Computed values

Ti6MoFe [I4/mmm], W substituting for Mo, 1 in 4 / r²SCAN+SOC / N(E) within ~0.4 eV of EF: 1.307 states/eV per atom